compound	system	functional	remark	result
low quartz (silica)	Oᵢ–Oᵢ center, charge 0, spin 1, about C1 symmetry, nucleus: O with 2 Si at 1.62 to 1.63 Å, 3.48 Å from the atom with the most spin	PBEsol on HSE06 geometries	-	¹⁷O isotropic hyperfine coupling constant -2.01 MHz; anisotropic ¹⁷O hyperfine coupling constant b (A∥ = a + 2b) -1.80 MHz; ¹⁷O nuclear quadrupole coupling e²Qq/h -5.48 MHz; net spin within the atom's Voronoi cell 0.019 electrons
low-density a-InGaZnO₄ model with ρ = 4.75 g·cm⁻³	O atom (bonded to 2 In and 1 Ga at 1.84 to 2.12 Å), quenched, defect-free, sample ID 5	HSE06 on r2SCAN geometries	such values missed their lab check; a learned potential made the glass	¹⁷O quadrupolar coupling constant C_Q 5.42 MHz
Ru monomer at a triangular-microfacet B step of Ru(0001) with every third edge atom replaced by In	-	r2SCAN+rVV10	this method missed its lab check on barriers; the adatom is metastable, as it's lower once it enters or rearranges the surface; the program warned about an electronic state; functionals disagree on its spin; the slab's magnetism may be an artefact; the added element's arrangement is assumed	hopping activation energy on the upper side of the step, on the terrace 0.637 eV; ledge diffusion barrier, hopping at the foot of the step 1.175 eV; step-edge (Ehrlich–Schwoebel) barrier for interlayer hopping, descent saddle minus terrace saddle 0.461 eV; ESB for descent by exchange (descent transition state relative to terrace transition state) -0.013 eV
a-HfO₂ with a surface OH coverage of 6.7 per nm²	reaction O-[C5H13O2Si]* + MoO2Cl2 → O-MoO2Cl* + [C5H13O2Si]Cl* at a full inhibitor layer of trimethoxy(propyl)silane (bound by Si(nPr)(OMe)3 + H* → SiC5H13O2* + CH4O; 2.5 per nm²), less one molecule per cell,, 10 Pa gas pressure, 1.19 nm² cell	transition-state theory on r2SCAN+rVV10	not checked against measurements; one patch of a glass that a learned potential made; with estimated vibrations	log10 of the pre-exponential factor for the reaction from the adsorbed state in s⁻¹ at 400 °C 13.2; base-10 logarithm of the unimolecular rate constant from the adsorbed state in s⁻¹ at 400 °C 2.0
β-Si₃N₄(0001) surface with 6.0 NH₂/nm² and 6.0 NH/nm²	reaction N-WCl4* + NH3 → N-WCl3(NH2)* + HCl (co-reactant's ligand exchange; following N-H* + WCl5 → N-WCl4* + HCl; the grafted W is bonded to one N of the surface; one surface proton has also moved), slab model with a 1.50 nm² lateral cell	rev-vdW-DF2//r2SCAN+rVV10	not checked against measurements	adsorption energy prior to reaction, negative for binding -0.88 eV; E(separated products) − E(separated reactants) 0.70 eV; reaction energy from separated reactants to separated products, best site found 0.55 eV; reaction energy from separated reactants to adsorbed products, before desorption 0.06 eV; energy cost of desorbing the gaseous product from the surface 0.63 eV
dissociation of adsorbed CH₃C(O)₂CHC(CH₃)O into adsorbed acetylacetonate and adsorbed O on Mo(110)	acac: acetylacetonate	RPBE//rev-vdW-DF2	-	activation energy (Ea) relative to the adsorbed reactant state 0.03 eV